Computed values

Within r²SCAN, Sc₁₁Rh₄Al₉ (space group Cmmm) is found to have a r2SCAN plasma frequency of 2.52 eV, a 300 K resistivity of 8-nm-wide square nanowires calculated with the r²SCAN functional of 33.8 μΩ cm, a r2SCAN electron-phonon resistivity at 77 K in the Ziman approximation of 5.54 μΩ cm, a Drude momentum relaxation time at T = 300 K calculated with r²SCAN of 16.6 fs, a phonon-limited (1/ρ)(dρ/dT) at T = 300 K of 0.382 % per K and a resistivity anisotropy ρ_max/ρ_min (r2SCAN) of 5.65. V₄WB₂P₂ (space group Cmce) was studied in GGA-PBEsol, where its K0 equals 238 GPa. Within HSE, Mg₂GeTa₂O₉ (space group R3c) is found to have a magnetic moment per atom of 0.00 μB per atom. In the lab, Ti (P63/mmc) shows a work function of 4.1 eV (polycrystal, preferred literature value). The (101̄7) surface plane of titanium (space group R3̄m) was studied in r2SCAN+D4, where its work function Φ equals 3.98 eV. In2Pb2Bi2Te (space group R-3m) was studied in r²SCAN, where its cell volume per atom equals 33.0 Å³/atom. Within r²SCAN, the (110) surface plane of PbThTe₃ (space group Fddd) is found to have a surface energy γ of 0.25 J/m². The (011̄2) surface plane of Sc₇As₅Te₂ (space group R3̄m) was studied in GGA-PBEsol, where its work function Φ equals 3.89 eV. Within Boltzmann equation in r2SCAN+rVV10, silver aluminum selenide (space group P2₁3) (temperature: 300) is found to have a mean phonon Γ/ω (r2SCAN+vdW, 300 K) of 17.9 %.